Calculated properties

1. F-43m InP host with lead incorporated at 3.12% of the indium lattice positions (6.1×10²⁰ cm⁻³), non-SOC calculation, ordered array of charge-neutral dopants, undoped r2SCAN+rVV10 cell parameters: LAK on r2SCAN geometries (remark: not checked against measurements; its carriers are neither clearly free nor bound) calculated Pb s in-gap level position (majority spin, mean) relative to the valence band maximum 1.13 eV, calculated minimum energy of the majority-spin Pb s impurity band in the band gap, measured from the valence-band edge 0.92 eV, calculated top of the majority-spin-channel Pb s defect band in the gap, referenced to the VBM 1.19 eV, majority-spin in-gap Pb s level occupation 100 %, on-site Pb contribution to the majority-channel Pb s state in the forbidden gap 28 %